Computed values

At the ωB97M-V//r²SCAN+rVV10 level, the reaction [C4H9S]* + HfCp2Cl2 → Cl* + [C4H9S]Hf(C5H5)2Cl (HfCp2Cl2 = dichlorobis(cyclopentadienyl)hafnium) at a full inhibitor layer of butanethiol (bound by BuSH + OH* → C4H9S* + H2O; 3.3 per nm²), less one molecule per cell, on OH-terminated amorphous HfO2 (6.7 OH nm⁻²) (cell footprint 1.19 nm²) (remark: not checked against measurements; in the adsorbed product the ligand only bridges to the surface; one patch of a glass that a learned potential made) shows a reaction energy to the adsorbed products, relative to the separated reactants of -0.57 eV.

At the RPBE//rev-vdW-DF2 level, the reaction Ru(CH2CHCH2)* + O* → Ru(CH2CCH2)* + OH* on Ru(0001) (remark: this method puts whole depositions too far uphill) shows a ΔrE for separately adsorbed species of 1.16 eV.

At the RPBE//r²SCAN+rVV10 level, the etch step *MoOCl2 + *Cl → MoOCl3(g) (the Mo is an adatom, and takes Cl from the terrace) on Mo(110) with 0.9 Cl per nm² on its terrace (1.12 nm² cell) (remark: not checked against measurements; a structure isn't fully relaxed) shows a reaction energy to the adsorbed product in its lowest form found of 0.68 eV.

According to RPBE//rev-vdW-DF2, the reaction ring-C6* → chain-C6* on Al-terminated γ-TiAl(110) (chain-C6: a chain of bare carbon atoms, ring-C6: a ring of bare carbon atoms) (remark: not checked against measurements; the surface itself rearranges) has a ΔrE for separately adsorbed species of -1.79 eV.

According to rev-vdW-DF2, the surface reaction SiH2N(C(CH3)(NCH3))(CH3)(ads) → SiHN(C(CH3)(NCH3))(CH3)(ads) + H(ads) on NiSi(111) (Ni/Si termination) (remark: not checked against measurements; the surface itself rearranges) has a ΔrE for separately adsorbed species of -0.27 eV.

At the r²SCAN+rVV10//rev-vdW-DF2 level, the reaction Co(tmeda)* → Co(CH3N(CH3)CH2CHN(CH3)CH3)* + H* on Si-terminated CoSi2(111) (tmeda: tetramethylethylenediamine) (remark: this method puts whole depositions too far uphill) shows a ΔrE for separately adsorbed species of -0.18 eV.

At the rev-vdW-DF2//r²SCAN+rVV10 level, the etch step (*O)2(*SiH)SiH + H2O2(g) → (*O)(*SiH)SiH(OH) + *OOH (H2O2 breaking the Si-O back bond; O inserted in two of its back bonds) on Si(100)-2×1 with the dangling bond of every dimer atom saturated by one H (computational cell spanning 1.18 nm² in the surface plane) (remark: not checked against measurements) shows a product energy relative to the separated reactants of -0.42 eV.

At the RPBE//rev-vdW-DF2 level, scission of surface-bound NH2NH into surface-bound NH2 and NH on the N/Ti termination of TiN(100) (remark: not checked against measurements) shows a ΔrE for separately adsorbed species of -0.97 eV.

At the r²SCAN+rVV10//rev-vdW-DF2 level, HCN(ads) → CN(ads) + H(ads) on Si-terminated IrSi(011) (axes b < a < c) (remark: not checked against measurements) shows a ΔrE for separately adsorbed species of 0.12 eV.

At the r²SCAN+rVV10 level, the reaction Ru(EtCp)2 → C14H17Ru* + H* (by C-H scission; Ru(EtCp)2 = bis(ethylcyclopentadienyl)ruthenium) at a full inhibitor layer of 2,2,6,6-tetramethyl-3,5-heptanedione (enol) (bound by Hthd → C11H19O2* + ½ H2; 1.3 per nm²), less one molecule per cell, on clean copper (111) surface (cell footprint 1.48 nm²) (remark: not checked against measurements; no path to this product was searched; the inhibitors move aside, over an unknown barrier) shows a reaction energy to the adsorbed products, relative to the separated reactants of -0.99 eV.

According to r²SCAN+rVV10//rev-vdW-DF2, the reaction WCl2* + H* → WCl* + HCl* on Si-terminated tetragonal WSi2(112) (remark: this method puts whole depositions too far uphill) has a ΔrE for separately adsorbed species of 1.66 eV.

At the optB88-vdW//rev-vdW-DF2 level, the surface reaction SiHOCH(CH3)2_ads → CH3CH(CH3)O_ads + SiH_ads on C54 TiSi2(111), Si termination (remark: not checked against measurements) shows a ΔrE for separately adsorbed species of 0.24 eV.